DFT results

[r2SCAN+rVV10] ClF3 on chlorinated monoclinic HfO2(-111) with 2.3 terminal and 6.9 bridging Cl per nm², undissociated, 0.76 molecules/nm² (remark: partly dissociated, with a bond stretched by over 18%; at best metastable, as a reacted form is lower in r2SCAN+rVV10): shortest bond length between adsorbate Cl and surface Cl = 2.43 Å, closest bonding distance of adsorbate F to surface Hf = 2.12 Å, largest change in chlorine-fluorine bond length on adsorption = 0.392 Å